DFT results

ordered Hf0.5Zr0.5O2 in Pc, La–Al defect pair (La_Hf–Al_Zr), defect with net charge -2 in the polar orthorhombic polymorph, (001) planes occupied alternately by hafnium and zirconium | r²SCAN (remark: such values missed their lab check, which had only other elements; the frozen core may make Hf's shifts 10 to 20% too large) | Hf 4f XPS binding energy shift from the pristine host (initial-state approximation, one atom 3.6 Å away from the defect center) -0.54 eV | Hf 4f XPS binding energy shift from the pristine host (initial-state approximation, one atom 4.5 Å away from the defect center) -0.27 eV